Calculated properties

Q: What does TM give for a Te-on-Sc substitution (TeSc) in wolframite-type O4ScTa (on 1 of 8 sublattice sites)?
A: The net spin moment of the cell is 1 μB and the largest spin moment on one atom is 0.418 μB.

Task: estimate the DFT-PBEsol result for a neutral Ta-site vacancy (VTa) in BaO6Ta2 (space group P4/mmm, #123) (36-site supercell).
Answer: net spin moment of the cell 5 μB and largest spin moment on one atom 0.929 μB